| compound | case | theory | remark | ΔBE(Zn 2p) relative to the Zn mean in the defect-free film [eV] |
|---|---|---|---|---|
| amorphous Ga-Zn oxide (Ga:Zn = 1:5) | Zn atom (neighbours O at 1.92, 1.96, 1.97 and 1.99 Å; nearest metal Zn at 2.90 Å), defect-free, quenched sample 1 | r2SCAN ΔSCF | not checked against measurements; a learned potential made the glass | -0.09 |